ordered In0.5GaAl0.5O3 (R3); PBE; cell length a: 5.134 Å; c lattice constant: 13.62 Å; crystal density: 6.043 g/cm³; mean nearest-neighbour distance: 1.950 Å
YSc2N3 (P-3m1); PBE; cell length a: 3.291 Å; c lattice constant: 8.051 Å; crystal density: 4.857 g/cm³; mean nearest-neighbour distance: 2.311 Å; distance from yttrium to the closest atom in its first coordination shell: 2.388 Å; longest Y bond length in the first coordination shell: 2.388 Å
YSc4N5 (C2/m), biaxial ε∥ = +1%, (001) plane; r2SCAN; cell length a: 10.88 Å; b-axis lattice constant: 3.278 Å; c lattice constant: 7.962 Å; crystal density: 4.571 g/cm³; mean nearest-neighbour distance: 2.239 Å; distance from nitrogen to the closest atom in its first coordination shell: 2.193 Å
La2CoZrO6 (P4/mmm); PBEsol; cell length a: 3.996 Å; c lattice constant: 7.854 Å; crystal density: 6.936 g/cm³; mean nearest-neighbour distance: 2.083 Å
RuRh (C2), at 4 GPa; r2SCAN; cell length a: 8.091 Å; b-axis lattice constant: 4.671 Å; c lattice constant: 5.050 Å; crystal density: 12.57 g/cm³; mean nearest-neighbour distance: 2.637 Å; distance from ruthenium to the closest atom in its first coordination shell: 2.635 Å
CsLuSeTe (Pmm2); PBE; cell length a: 4.519 Å; b-axis lattice constant: 4.808 Å; c lattice constant: 8.691 Å; crystal density: 4.524 g/cm³; mean nearest-neighbour distance: 2.965 Å
Bi (I41/amd); LDA; cell length a: 6.202 Å; c lattice constant: 3.297 Å; crystal density: 10.95 g/cm³; mean nearest-neighbour distance: 3.209 Å; vs expt.: Bi (rhombohedral, R-3m): density 9.78 g/cm³ (293 K)
ordered Ge0.75Si0.25O2 (P2), biaxial ε∥ = -0.5%, (001) plane; r2SCAN; cell length a: 4.232 Å; b-axis lattice constant: 5.236 Å; c lattice constant: 4.721 Å; crystal density: 5.936 g/cm³; mean nearest-neighbour distance: 1.817 Å; distance from germanium to the closest atom in its first coordination shell: 1.846 Å
TaNb2N3 (P21/m), +1% uniaxial strain along [001]; r2SCAN; cell length a: 5.451 Å; b-axis lattice constant: 3.065 Å; c lattice constant: 7.734 Å; crystal density: 10.52 g/cm³; mean nearest-neighbour distance: 2.189 Å; distance from nitrogen to the closest atom in its first coordination shell: 2.169 Å
ordered Mg0.5Zn0.5O (R-3m), R-3m configuration, 25% heteroatomic pairs; PBE; cell length a: 3.038 Å; c lattice constant: 29.72 Å; crystal density: 5.106 g/cm³; mean nearest-neighbour distance: 2.137 Å
Pt3PdGe2Si2 (Pm); r2SCAN; cell length a: 5.674 Å; b-axis lattice constant: 3.629 Å; c lattice constant: 6.111 Å; crystal density: 11.79 g/cm³; mean nearest-neighbour distance: 2.445 Å; conventional unit cell angle β: 90.09 degrees
HfMoN2 (P3m1); PBEsol; cell length a: 2.938 Å; c lattice constant: 17.17 Å; crystal density: 11.74 g/cm³; mean nearest-neighbour distance: 2.210 Å; distance from molybdenum to the closest atom in its first coordination shell: 2.186 Å; longest Mo bond length in the first coordination shell: 2.198 Å
NbWAs2P2 (Cm), uniaxially strained by +3% along [001]; r2SCAN; cell length a: 8.926 Å; b-axis lattice constant: 3.282 Å; c lattice constant: 7.848 Å; crystal density: 8.052 g/cm³; mean nearest-neighbour distance: 2.518 Å; distance from niobium to the closest atom in its first coordination shell: 2.598 Å
PdNiSi2 (P21/m), biaxial ε∥ = -0.75%, (001) plane; PBEsol; cell length a: 7.838 Å; b-axis lattice constant: 3.376 Å; c lattice constant: 7.974 Å; crystal density: 6.993 g/cm³; mean nearest-neighbour distance: 2.322 Å; distance from silicon to the closest atom in its first coordination shell: 2.283 Å
ordered Sn0.5Si0.5O2 (P21), P = 3 GPa; PBE; cell length a: 5.109 Å; b-axis lattice constant: 4.252 Å; c lattice constant: 7.689 Å; crystal density: 4.191 g/cm³; mean nearest-neighbour distance: 1.750 Å; distance from silicon to the closest atom in its first coordination shell: 1.624 Å
ordered W0.5Mo0.5SSe (P-6m2), uniaxially strained by -1% along [1-100]; PBE+D3(BJ); cell length a: 3.190 Å; c lattice constant: 12.42 Å; crystal density: 7.569 g/cm³; mean nearest-neighbour distance: 2.461 Å; distance from molybdenum to the closest atom in its first coordination shell: 2.406 Å; longest Mo bond length in the first coordination shell: 2.414 Å